First-principles data

| Formula | Case | Method | Remark | Activation barrier from reactants adsorbed at infinite separation [eV] |
|---|---|---|---|---|
| reaction RuCp2* + O* → Ru(Cp)* + cyclo[CH(O)CHCHCHCH]* on Ru(10-15) | - | r2SCAN+rVV10//rev-vdW-DF2 | the same calculation in rev-vdW-DF2 missed its lab check; only an estimate, as no saddle converged | 2.15 |
| step from cyclo[CCH(O)CH₂CH₂CHCHCH₂CH₂]* and O* (initial state) to cyclo[CCH(O)CH₂CH₂CCHCH₂CH₂]* and OH* (final state) on the Ir(111) facet | - | r2SCAN+rVV10//rev-vdW-DF2 | the same calculation in rev-vdW-DF2 missed its lab check | 1.56 |
| reaction of adsorbed Al(CH₃)₃Cl with adsorbed Rh(CO)₂ to form adsorbed Al(CH₃)₂Cl and Rh(CH₃)(CO)₂ on Rh(111) | - | r2SCAN+rVV10//rev-vdW-DF2 | the same calculation in rev-vdW-DF2 missed its lab check; a pose with a barely broken bond is lower; the barrier may be too low, as DFT didn't follow the whole path; only an estimate, as no saddle converged; the slab's lower magnetic state isn't used | 0.22 |
| the reaction N2H4* + Br* → NH2NH* + HBr* on Mo(111) | - | RPBE//rev-vdW-DF2 | - | 1.56 |
| the reaction Cu(acac)* + H* → Cu* + Hacac* on Al-terminated θ-CuAl2(001) | Hacac: acetylacetone (enol), acac: acetylacetonate | rev-vdW-DF2 | this method missed its lab check; the surface itself rearranges | 1.28 |
| reaction TiBr4* + Si* → TiBr3* + SiBr* on Si-terminated C54-TiSi2(111) | - | r2SCAN+rVV10//rev-vdW-DF2 | the same calculation in rev-vdW-DF2 missed its lab check; the surface itself rearranges; the barrier may be too low, as DFT didn't follow the whole path | 0.43 |